First-principles data

| Formula | Symmetry | Case | Functional | Remark | Result |
|---|---|---|---|---|---|
| Q³ α-cristobalite SiO<sub>2</sub>(101) surface (4.9 SiOH nm⁻²) | - | band of the wag of CH2 bonded to C and Ru (mixed with the bend of OH bonded to Si; the lower in wavenumber of 2 such; one mode per cell) at the reacting site after the step O-H* + Ru(EtCp)(dmpd) → O-Ru(dmpd)* + EtCpH (dmpd = 2,4-dimethylpentadienyl), slab model with a cell area of 1.6 nm² | rev-vdW-DF2 | such values missed their lab check in r2SCAN+rVV10; the product may have lower forms | vibrational frequency in the harmonic approximation 983 cm^-1 |
| a-Si<sub>3</sub>N<sub>4</sub> with 4.3 NH<sub>2</sub> sites/nm² and 4.3 NH sites/nm² | - | band of the antisymmetric N-H stretch of weakly hydrogen-bonded NH2 bonded to Si (one mode per cell) at the reacting site after the step N-H* + SiMe3(NMe2) → N-SiMe3* + HNMe2, slab model with a cell area of 1.2 nm² | DFT (PBEsol) | such values missed their lab check in r2SCAN+rVV10; one small patch, and a learned potential made the glass; the product may have lower forms | vibrational frequency in the harmonic approximation 3427 cm^-1 |
| adsorbate-free Si(100) with tilted dimers in a p(2×2) arrangement | - | band of the rock of CH3 bonded to C (mixed with the C-C stretch of CH3 bonded to C; rock of CH3 bonded to N; the lower in wavenumber of 2 such; 3 modes per cell) at the reacting site after the step Hf(NEtMe)4 → Hf(NEtMe)3* + NEtMe*, slab model with a cell area of 1.2 nm² | DFT (PBEsol) | the product may have lower forms | ω<sub>harm</sub> (intensity-weighted mean) 1059 cm^-1 |
| bare Ru(0001) | - | band of the bend of CH bonded to two C and Ru (mixed with the C-C stretch of CH bonded to two C and Ru; the 4th highest in wavenumber of 6 such; 2 modes per cell) at the reacting site after the step RuCp2 → C10H9Ru* + H* (RuCp2 dissociates at a C-H bond of a ring), 1.0 nm² cell | DFT (PBEsol) | such values missed their lab check in r2SCAN+rVV10; the product may have lower forms | ω<sub>harm</sub> (intensity-weighted mean) 986 cm^-1 |
| HfO<sub>2</sub> (hafnium dioxide) | Pca2<sub>1</sub> | (C<sub>O</sub>–C<sub>O</sub>) defect complex, charge +2, at a 4-fold site of O, C1 symmetry, local vibrational mode: the only one, mainly a stretch of C-C | DFT (r2SCAN) | its lab check passed, but had no case like this | vibrational frequency in the harmonic approximation 1857 cm^-1; harmonic wavenumber for ¹²C → ¹³C isotopic substitution at both C sites of the defect 1784 cm^-1 |
| amorphous InGaZnO<sub>4</sub> slab bearing 6.9 OH per square nanometer of surface | - | band of the O-H stretch of weakly hydrogen-bonded OH bonded to Ga (one mode per cell) at the reacting site before the step O-H* + HfCl4 → O-HfCl3* + HCl, slab model with a cell area of 1.2 nm² | DFT (PBEsol) | such values missed their lab check in r2SCAN+rVV10; one small patch, and a learned potential made the glass | vibrational frequency in the harmonic approximation 3478 cm^-1 |
| AlN(10-10) fully covered with Al–OH and N–H groups (one adsorbate per top-layer Al or N) | - | band of the Al-O stretch of OH bonded to Al (mixed with the bend of OH bonded to Al; motion of the slab's own bonds; 4 modes per cell) at the reacting site before the step O-H* + MoO2Cl2 → O-MoO2Cl* + HCl, slab model with a cell area of 0.9 nm² | r2SCAN+rVV10 | - | ω<sub>harm</sub> (intensity-weighted mean) 791 cm^-1; harmonic frequency with H replaced by D 797 cm^-1 |